Task: estimate the r2SCAN+rVV10 result for a metal–ferroelectric–metal stack (P4mm KNbO3 (001) film, TiN (001) electrodes, short-circuited) (16 cation planes thick, ending in NbO2 below and KO above, rock-salt TiN strained to fit the film, started as one domain, polarized away from the top interface) (remark: not checked against measurements; the electrode is strained by up to 6.0%).
Answer: out-of-plane strain in the film's middle (relative to the bulk at the same in-plane lattice) -0.1 %